Simulation summary

[r2SCAN+DMFT at 600 K with a fixed double counting] orthorhombic Mn₈GeSbTe₄ in No. 65, double counting: fixed, bands: r2scan, kelvin: 600: relative resistivity variation (assumed scattering rate 1/τ → 0.1/τ) = 2 %, paramagnetic PF (DMFT, 600 K) = 1.5 μW/(cm K²), paramagnetic DMFT electronic thermal conductivity at 600 K = 1.2 W/m-K
[r2SCAN+DMFT at 600 K with a fixed double counting] MnGa2Al2 in Pn-3m, double counting: fixed, bands: r2scan, kelvin: 600: relative resistivity variation (assumed scattering rate 1/τ → 0.1/τ) = 71 %
[r2SCAN+DMFT at 600 K with a fixed double counting] monoclinic MnFeSi₂ in No. 4, double counting: fixed, bands: r2scan, kelvin: 600: relative resistivity variation (assumed scattering rate 1/τ → 0.1/τ) = 40 %, paramagnetic PF (DMFT, 600 K) = 2.9 μW/(cm K²), paramagnetic DMFT electronic thermal conductivity at 600 K = 4.8 W/m-K
[r2SCAN+DMFT at 600 K with a fixed double counting] orthorhombic Mn₃Te in No. 59, double counting: fixed, bands: r2scan, kelvin: 600: relative resistivity variation (assumed scattering rate 1/τ → 0.1/τ) = 0.00 %, paramagnetic PF (DMFT, 600 K) = 0.1 μW/(cm K²), paramagnetic DMFT electronic thermal conductivity at 600 K = 4.1 W/m-K
[r2SCAN+DMFT at 600 K with a fixed double counting] LaMnB4 in Cmmm, double counting: fixed, bands: r2scan, kelvin: 600: relative resistivity variation (assumed scattering rate 1/τ → 0.1/τ) = 49 %
[r2SCAN+DMFT at 600 K with a fixed double counting] Ta9Fe21Al10 in P4/mmm: relative resistivity variation (assumed scattering rate 1/τ → 0.1/τ) = 8 %, paramagnetic DMFT electronic thermal conductivity at 600 K = 0.7 W/m-K
[r2SCAN+DMFT at 600 K with a fixed double counting] tetragonal Ta₅Fe₆GeSb₄ in No. 82, double counting: fixed, bands: r2scan, kelvin: 600: relative resistivity variation (assumed scattering rate 1/τ → 0.1/τ) = 21 %, paramagnetic PF (DMFT, 600 K) = 0.1 μW/(cm K²), paramagnetic DMFT electronic thermal conductivity at 600 K = 0.1 W/m-K